Calculated properties

crystal; space group; case; method; remark; result
Ti6CN2; P42/mnm; (100) surface, ending in 3 Ti over CN2; DFT-r2SCAN; -; tensile surface stress averaged over directions 4.1 N/m
Cu2O5Ru (10-1); No. 12; O termination above O; DFT-r2SCAN; -; "moment within spheres of topmost atoms (Cu) 0.50 μB; moment within spheres of topmost atoms (Ru) 0.57 μB"
zinc blende boron nitride; -; interstitial Zr (Zr_i) diffusion, charge state +2; RPA+ on r²SCAN's orbitals; this method missed its lab check; migration barrier (in all three dimensions) 3.54 eV
L10 IrMn; -; Al at infinite dilution; DFT-r2SCAN; it replaces Mn; "heat of solution at saturation 0.21 eV; change of volume 1.2 Å³ per solute atom"
pyrochlore calcium pyroniobate; -; neutral Va_O defect, Wyckoff position 8a at (0.12, 0.12, 0.12), O-rich limit; DFT-r2SCAN; -; formation energy 5.3 eV
Ag2MgS4Si (112); No. 82; S termination above Ag2MgSi, from the bulk band edges; DFT-r2SCAN; -; ionization energy 7.0 eV
AgAuTa (100); No. 129; AgAuTa termination above AgAuTa; DFT-r2SCAN; -; work function 4.2 eV
BCo2Ta (011); No. 14; Co termination above B; DFT-r2SCAN; -; surface energy 3.0 J/m2